| Compound | Case | Method | Remark | Result |
|---|---|---|---|---|
| ZrSiO<sub>4</sub> glass | one He atom, energetically preferred site in one glass model, centered 2.56 Å from the nearest atom of the unperturbed network, closest approach He–O at 2.63 Å | PBE0-D3(BJ) on r²SCAN+rVV10 geometries | not checked against measurements; a learned potential made the glass | solution energy (from the free gas, negative if bound) 0.00 eV |
| W at a Σ = 19 (116)[1-10] symmetric tilt GB in body-centred cubic Mo | substitutional at a Mo site 2.7 Å from the GB plane, one solute per 0.61 nm² | DFT-r2SCAN | this method missed its lab check | segregation energy from a substitutional site in bulk Mo (negative if bound) 0.03 eV |
| AlN(0001) surface with 3/4 of the topmost Al atoms terminated by NH<sub>2</sub> and the remaining 1/4 by NH<sub>3</sub> | F atom (bonded to Al of the surface; accepting an H bond from N) of reacted XeF2 (split into Xe (with no bond to the surface), F (with no bond to the surface) and F (on Al)), coverage 1.00 × 10¹⁴ cm⁻² | PBEsol ΔSCF on r²SCAN+rVV10 geometries | not checked against measurements; the slab has an unscreened polarization field; other products may be lower | core-level F 1s binding-energy shift (relative to F bonded to Xe in gaseous XeF2) -2.68 eV |
| bare Cu(111) | reaction TaCl5 → TaCl4* + Cl*, 0.88 nm² cell, gas at 10 Pa | transition-state theory on rev-vdW-DF2//r²SCAN+rVV10 | this method missed its lab check on sticking probabilities | Arrhenius activation energy of the reaction from the adsorbed state (250 °C) 0.23 eV; log10 of the rate constant of the reaction from the adsorbed state in s⁻¹ (250 °C) 10.2; log10 of the reverse rate constant in s⁻¹ (250 °C) 7.2; log10 of the forward rate per site in s⁻¹, ignoring the reverse reaction (250 °C) 4.1 |